Computed values

1. Ca₂ZnCrN₄ (Pmn2₁): r²SCAN mean Bader effective charge QB of Ca 1.51 e, mean Bader effective charge QB of Zn 1.07 e, mean Bader effective charge QB of Cr 1.78 e, mean Bader effective charge QB of N -1.47 e
2. Cr₂MnRu (Pmmm): r²SCAN mean Bader effective charge QB of Cr 0.37 e, mean Bader effective charge QB of Mn 0.37 e, mean Bader effective charge QB of Ru -1.11 e
3. ScRh₃Ga₂ (Cmmm): r²SCAN gallium 4p occupation number per atom 2.1, occupied Ga 4p band centre relative to EF -4.06 eV
4. Li₂Pb₃US₆ (C2/m): r²SCAN formation energy per atom -1.15 eV/atom
5. YScGa₄ (F4̄3m): r²SCAN small-sphere absorption in water over the 400–700 nm range 9.5 μm²/μm³, small-sphere absorption in water over the 700–1350 nm range 3.2 μm²/μm³
6. antiperovskite Ce₃InC: r²SCAN reflectance dip wavelength 440 nm, reflectance at the dip minimum 41 %
7. NbOsB (Pbam): r²SCAN Nb-4d N(EF) per eV per Nb atom 0.51, Os-5d N(EF) per eV per Os atom 0.37, B-2p N(EF) per eV per B atom 0.081
8. Cu₂InGeTe₄ (I4̄2m): r2SCAN+rVV10 daylight transmission at 10 nm thickness 46 %, spectral extent of optical hyperbolicity 0.17 eV, average interband dielectric loss factor ε″ over the 800–2500 nm band 7.0
9. Ca₅Ga₂Sn₅ (C2/m): r²SCAN calculated band gap including spin-orbit coupling 0.00 eV
10. CeCd(AsO4)2 (I-4m2): r2SCAN shifted to the HSE06 gap direct absorption onset at α = 1 μm⁻¹ 3.36 eV, calculated E_onset − Eg 0.00 eV, direct absorption onset at α = 10 μm⁻¹ 3.46 eV, direct contribution to the absorption coefficient at 589 nm 0.00 per μm, theoretical maximum power conversion efficiency of a 0.5 μm thick solar cell from direct absorption 1.9 %
11. HfPd₂Au (P4/mmm): r²SCAN mean Bader effective charge QB of Hf 1.84 e, mean Bader effective charge QB of Pd -0.68 e, mean Bader effective charge QB of Au -0.48 e
12. Cu₂SnI₄ (C2/m), 119Sn Mössbauer effect: r2SCAN+rVV10 Sn isomer shift relative to CaSnO₃ or SnO₂ 4.04 mm/s, Sn quadrupole splitting -0.10 mm/s, Vzz at the Sn nucleus 1.22 ×10²¹ V/m², asymmetry parameter of the electric field gradient at Sn 0.11
13. YPdZn (Cmcm): r²SCAN first-neighbor distance r(Pd–Zn) 2.70 angstrom, first-neighbor distance r(Y–Pd) 2.89 angstrom
14. YScIn6 (P4/mmm): r²SCAN shear elastic modulus 26.0 GPa, Young's modulus 68.5 GPa, ν 0.32, density ρ 7.22 g/cm³, bulk modulus B 62.0 GPa, universal anisotropy index A^U 0.01
15. Na₃Sr₂UO₆ (C2/m): r2SCAN+U electron effective mass at 18° from the normal to the ab plane 2.9 m_e, me* at 18° from a 4.7 m_e, conduction-band effective mass along b 5.5 m_e
16. CsLiZrS₃ (Cmcm): r²SCAN Vzz at the Cs nucleus 9.98 ×10²¹ V/m², asymmetry parameter of the electric field gradient at Cs 0.30, absolute value of the nuclear quadrupole coupling constant of cesium 0.828 MHz, highest nuclear quadrupole resonance frequency of cesium 0.176 MHz, Vzz at the Li nucleus -0.029 ×10²¹ V/m², asymmetry parameter of the electric field gradient at Li 0.75